Computed values

r²SCAN+U run on BaNi4O8 [R-3m] finished: nearest-neighbour Ni–O distance = 1.87 angstrom, nearest-neighbour Ba–O distance = 2.68 angstrom
r²SCAN+rVV10 run on CeCu2Cl6 [R3] finished: nearest-neighbour Cu–Cl distance = 2.21 angstrom, nearest-neighbour Ce–Cl distance = 2.66 angstrom
r²SCAN+rVV10 run on BiSbAs2 [R3m] finished: nearest-neighbour Sb–As distance = 2.72 angstrom, nearest-neighbour Bi–As distance = 2.78 angstrom
DFT (r2SCAN) run on ZnVSF5 [P-1] finished: nearest-neighbour V–F distance = 1.87 angstrom, first-neighbor distance r(S–S) = 1.99 angstrom, nearest-neighbour Zn–F distance = 2.00 angstrom
DFT (r2SCAN) run on Nb2FeNi3 [P63/mmc] finished: first-neighbor distance r(Ni–Ni) = 2.37 angstrom, nearest-neighbour Fe–Ni distance = 2.40 angstrom, nearest-neighbour Nb–Ni distance = 2.76 angstrom
DFT (r2SCAN) run on SrZnF4 [I41/a] finished: nearest-neighbour Zn–F distance = 1.92 angstrom, nearest-neighbour Sr–F distance = 2.48 angstrom
r²SCAN+rVV10 run on Ge2Sb2S5 [P-3m1] finished: nearest-neighbour Ge–S distance = 2.48 angstrom, nearest-neighbour Sb–S distance = 2.65 angstrom
r²SCAN+rVV10 run on Er6CoTe2 [Amm2] finished: nearest-neighbour Er–Co distance = 2.68 angstrom, nearest-neighbour Er–Te distance = 3.16 angstrom
r²SCAN+rVV10 run on KAcSnS3 [P21/m] finished: nearest-neighbour Sn–S distance = 2.53 angstrom, nearest-neighbour Ac–S distance = 2.95 angstrom, nearest-neighbour K–S distance = 3.24 angstrom
r²SCAN+rVV10 run on La4N3 [R-3m] finished: nearest-neighbour La–N distance = 2.46 angstrom
r²SCAN+rVV10 run on SrCaCuAl [R3m] finished: nearest-neighbour Cu–Al distance = 2.51 angstrom, nearest-neighbour Ca–Cu distance = 3.12 angstrom, nearest-neighbour Sr–Al distance = 3.30 angstrom
r²SCAN+rVV10 run on ordered Ba0.5Sr0.5Cu [P63mc] finished: first-neighbor distance r(Cu–Cu) = 2.50 angstrom, nearest-neighbour Sr–Cu distance = 3.17 angstrom, nearest-neighbour Ba–Cu distance = 3.28 angstrom
DFT (r2SCAN) run on o-P2O5 finished: nearest-neighbour P–O distance = 1.45 angstrom
r²SCAN+rVV10 run on Sc3SeBr7 [P3m1] finished: nearest-neighbour Sc–Se distance = 2.60 angstrom, nearest-neighbour Sc–Br distance = 2.65 angstrom
DFT (r2SCAN) run on rhombohedral Al4C3 [R-3m] finished: nearest-neighbour Al–C distance = 1.91 angstrom
r²SCAN+U+rVV10 run on CaCo2Cl6 [C2/m] finished: nearest-neighbour Co–Cl distance = 2.24 angstrom, nearest-neighbour Ca–Cl distance = 2.68 angstrom